First-principles data

At the r2SCAN meta-GGA level, interstitial oxygen near the interface between amorphous SiO2 and amorphous InGaZnO4 in model 2 (amorphous InGaZnO4 side of interface 2, depth 1.1 Å, bound to 2 In and 1 Zn in the +2 charge state, 2 In and 1 Zn in the -2 state) (remark: one site in one model; a metastable level in HSE06; the glass itself may hold the carrier; not converged with the cell's size; the same calculation in HSE06 missed its lab check) shows a (-1/-2) charge transition level above the VBM of amorphous InGaZnO4 of 0.47 eV.
At the HSE06 hybrid DFT level, O vacancy in the vicinity of the a-InGaZnO4/a-Al2O3 interface (1.2 Å from interface 1 in a-Al2O3, coordinated by 2 Al and 1 Ga) (remark: one site in one model; one charge is only metastable; includes a wider rearrangement of the stack; not converged with the cell's size; a lower structure may be missing; this method missed its lab check) shows a (+2/+1) charge transition level above the VBM of amorphous InGaZnO4 of 4.08 eV, a (+2/+1) charge transition level below the CBM of amorphous InGaZnO4 of -1.45 eV, a (+2/+1) charge transition level above the VBM of amorphous Al2O3 of 3.73 eV, a (+2/+1) charge transition level below the CBM of amorphous Al2O3 of 1.71 eV, a (+2/0) charge transition level above the VBM of amorphous InGaZnO4 of 3.22 eV and a (+2/0) charge transition level below the CBM of amorphous InGaZnO4 of -0.60 eV.